Task: estimate the HSE06 result for a neutral missing magnesium atom (v_Mg) in MgAu₃Cu (#15) (30-atom cell, from the pure elements) (remark: doubtful: it includes the strain energy of another functional's geometry).
Answer: formation energy 1.90 eV

Q: What does PBEsol give for a neutral Ga vacancy (site 2 of 2) in InGa3Al4As8 (C2) (32-atom cell, from the pure elements)?
A: The formation energy is 3.25 eV.

Task: estimate the r2SCAN result for a neutral missing arsenic atom (v_As) in Y₂CuZnAs₂O₂ (#115) (32-atom cell, from the pure elements).
Answer: formation energy 1.59 eV

Q: What does r2SCAN+D3(BJ)-ATM give for a neutral O vacancy (next to 2 Ti) in Sr3NbTi2O9 (P-3m1) (30-atom cell, from the pure elements)?
A: The formation energy is 6.68 eV.